First-principles data

| Crystal | Space group | System | Functional | Remark | Weakest principal silicon-29 hyperfine coupling [MHz] | ²⁹Si A-tensor principal component of second-largest magnitude [MHz] | ²⁹Si HF tensor principal value A_ii (largest in magnitude) [MHz] |
|---|---|---|---|---|---|---|---|
| Si | - | Cu_Si center, charge 0, spin 1/2, about Cs symmetry, nucleus: Si with 3 Si at 2.32 to 2.39 Å and 1 Cu at 2.33 Å, 3.67 Å from the atom with the most spin | HSE06 | not the lowest state that a search found; not HSE06's ground state; may be spin-contaminated; sensitive to the k-mesh; rough, as it's sensitive to the k-mesh; the isotropic part lacks core polarization | 82.0 | 83.1 | 145 |
| 4H-SiC | P63mc | vacancy of C next to a vacancy of Si, 4H polytype, charge +1, spin 3/2, on the hexagonal site of C and the hexagonal site of Si, about C3v symmetry, nucleus: Si with 4 C at 1.88 to 1.89 Å, 3.58 Å from the atom with the most spin, mean of 3 alike | HSE06 | a state with opposed spins is lower; not HSE06's ground state; the isotropic part lacks core polarization | 0.51 | 0.75 | 0.92 |
| Si2N2O | #36 | nearest-neighbor V_N–C_N pair, charge -1, spin 1/2, about C1 symmetry, nucleus: Si with 1 O at 1.66 Å, 1 N at 1.75 Å and 1 C at 1.76 Å, 2.99 Å from the atom with the most spin | HSE06 | the isotropic part lacks core polarization | -240 | -244 | -293 |
| β-Si3N4 | P63/m | Al on Si's site next to C on Si's site, charge 0, spin 1/2, about C1 symmetry, nucleus: Si with 4 N at 1.72 to 1.74 Å, 1.72 Å from the atom with the most spin, the lower in isotropic coupling's size of 2 such | HSE06 | the isotropic part lacks core polarization | 28.3 | 29.8 | 31.3 |
| α-quartz SiO2 | #154 | nearest-neighbor Mg_Si–C_Si pair, charge -1, spin 1/2, about C1 symmetry, nucleus: Si with 4 O at 1.60 to 1.66 Å, 1.66 Å from the atom with the most spin | HSE06 | the isotropic part lacks core polarization | 36.9 | 38.5 | 39.9 |